Computed values

We ran PBEsol on a (001)-oriented film of Ti2TaNb8 (thickness: approx. 12 Å, indexing: ordered cell, substitution: V for outermost Nb) and found that its mean nearest-neighbour distance is 2.662 Å, its geometric thickness (center to center of the outermost atoms) is 10.88 Å and its substituent–host NN distance in the slab is 2.466 Å. We ran HSE06 on the CaBiO3 (010) surface (space group P21/c, #14) (9.0 Å thick) and found that its mean nearest-neighbour distance is 2.107 Å, its film thickness (nucleus to nucleus) is 7.770 Å and its separation of the closest pair of atoms is 1.998 Å.